DFT results

rev-vdW-DF2 predicts that a bismuth-on-tin substitution (site 2 of 5) in PbSn₅O₆ [P4mm] (20% Bi-doped) has a theoretical ε(lowest unoccupied) − ε(highest occupied) of 0.000 eV.
LDA predicts that a (112̄0)-oriented surface of Ge₅Si₂C [P3m1] (5.6 Å thick) has a mean NN distance of 2.206 Å, a distance between the top and bottom atomic planes of the slab of 4.721 Å and a smallest interatomic separation of 1.521 Å.
PBE gives Ga₅AlN₆ [Cm] a direction-averaged hole mass mh (harmonic mean) of 0.439 m₀.
PET-OMat-S (machine-learned potential) gives ordered SnS₁.₅Se₀.₅ [Imm2] a ΔEf of -0.37 eV atom⁻¹.